Calculated properties

formula  case  theory  remark  minimum energy thermochemically required for the reaction at 0 K [eV]
gas-phase dissociative ionization e⁻ + TiCp(NH2) → Ti(NH2)⁺ + Cp + 2 e⁻  -  PBE0-D3(BJ)//ωB97X-D3(BJ)  not checked against measurements  10.60
EI fragmentation pathway PbO + e⁻ → Pb⁺ + O + 2e⁻ (gas phase)  -  PBE0-D3(BJ)//ωB97X-D3(BJ)  not checked against measurements  10.85
gas-phase dissociative electron attachment e⁻ + TeCl(OMe) → TeCl + OCH3⁻  -  CCSD(T)//ωB97X-D3(BJ)  not checked against measurements  0.76
the gas-phase dissociative ionization e⁻ + CrH → Cr⁺ + H + 2 e⁻  -  r2SCAN-D4//ωB97X-D3(BJ)  not checked against measurements  9.52
gas-phase electron-impact dissociative ionization e + SbCl2I → SbCl2⁺ + I + 2e  -  r2SCAN-D4//ωB97X-D3(BJ)  not checked against measurements  10.50
gas-phase dissociative ionization e⁻ + IrCp(CO) → Ir(CO)⁺ + Cp + 2 e⁻  -  PBE0-D3(BJ)//ωB97X-D3(BJ)  not checked against measurements; a ground state's spin is unsure  11.77
the gas-phase dissociative electron attachment e⁻ + ScHCl2 → ScHCl⁻ + Cl  -  r2SCAN-D4//ωB97X-D3(BJ)  not checked against measurements  4.18
the gas-phase dissociative electron attachment e⁻ + SnHEt2 → SnEt2 + H⁻  -  B2GP-PLYP-D3(BJ)//ωB97X-D3(BJ)  not checked against measurements  1.37
gas-phase DEA reaction AsF2Cl + e⁻ → AsFCl⁻ + F  -  CCSD(T)//ωB97X-D3(BJ)  not checked against measurements  3.31
gas-phase dissociative electron attachment e⁻ + SiH3(Me-amd) → SiH3⁻ + Me-amd  Me-amd: N,N'-dimethylacetamidinato  B2GP-PLYP-D3(BJ)//ωB97X-D3(BJ)  not checked against measurements  2.75
gas-phase dissociative electron attachment e⁻ + GaMe(CF3) → GaMe + CF3⁻  -  B2GP-PLYP-D3(BJ)//ωB97X-D3(BJ)  not checked against measurements  -0.25
gas-phase DEA reaction GeCl(OH)3 + e⁻ → Ge(OH)3⁻ + Cl  -  r2SCAN-D4//ωB97X-D3(BJ)  not checked against measurements  1.68
electron-impact fragmentation of NFBr gas into the cation NF⁺ and the atomic anion Br⁻  -  B2GP-PLYP-D3(BJ)//ωB97X-D3(BJ)  not checked against measurements  10.40
gas-phase electron-impact dissociative ionization e + SF4Br → SF3Br⁺ + F + 2e  -  r2SCAN-D4//ωB97X-D3(BJ)  not checked against measurements; a species has a lower, rearranged form; the neutral has a lower form  11.66
the gas-phase dissociative electron attachment e⁻ + Ca(allyl) → Ca + allyl⁻  -  PBE0-D3(BJ)//ωB97X-D3(BJ)  not checked against measurements  1.23
gas-phase dissociative ionization e⁻ + BH3(NMe3) → BH3 + NMe3⁺ + 2 e⁻  -  r2SCAN-D4//ωB97X-D3(BJ)  not checked against measurements  9.04